[DFT-r2SCAN] monoclinic Li2TeS3 in No. 14, (0 1 0) surface, thickness t = 11.3 Å (remark: doubtful: it includes the strain energy of another functional's geometry): γ_surf = 1.03 J/m²
[SevenNet-l3i5 (machine-learned potential)] tetragonal TcRb2Cl2Br4 in No. 139, (1 0 1) surface, thickness t = 11.7 Å: γ_surf = 0.04 J/m²